Simulation summary

Crystal	Space group	System	Theory	Valence band maximum below the vacuum level [eV]
Si2Se	Cmcm	ultrathin sheet, layer count 2	mTASK	4.88